Computed values

[SevenNet-0 (machine-learned potential)] Ag1 Cs2 Cu1 O4 (Amm2) (remark: without LO-TO splitting): maximum zone-center phonon frequency (no LO-TO splitting) = 612 cm^-1
[HSE] Au3 Cu1 (Pm3̄m), Cd at the Cu position, substitution level 1/8: substitutional energy = -0.35 eV